Computed values

| formula | space group | method | remark | theoretical band gap [eV] |
|---|---|---|---|---|
| TlF (thallium(I) fluoride) | I41/amd, No. 141 | HSE06 | - | 3.24 |
| B2BeOs4ReW2 | P2/m, No. 10 | r2SCAN | - | 0.00 |
| KrS4W2 | P-6m2, No. 187 | HSE06 | - | 2.24 |
| CuK2Sb | Cmcm, No. 63 | DD-r2SCANH with spin-orbit coupling | - | 2.12 |
| famatinite-type Ga3InP4 | I-42m, No. 121 | r2SCAN | - | 1.78 |
| Ga2LiMg | P4/mmm, No. 123 | LDA | - | 0.00 |
| F6PbRa | R-3, No. 148 | HSE06 | - | 5.37 |
| Mg2In3Sb4Cl | I-4m2 | HSE06 | - | 0.61 |
| BiF5Rb2 | P4/mmm, No. 123 | r2SCAN | - | 3.72 |
| BrIN2Ti2 | Pmmn, No. 59 | HSE06 | - | 0.62 |
| Li5Nd9Ti16O48 | Pm | HSE06 | 4f levels left out | 4.33 |
| Ba2GaNdO5 | P21, No. 4 | HSE06 | 4f levels left out | 5.01 |
| LiTiNb2In2 | P4mm | r2SCAN | - | 0.00 |
| Pd3Tl7 | P63mc | r2SCAN | - | 0.00 |
| Bi3K6Y | Imm2, No. 44 | r2SCAN+rVV10 | - | 0.37 |
| olivine-type sodium fluoroberyllate | - | HSE06 | - | 9.23 |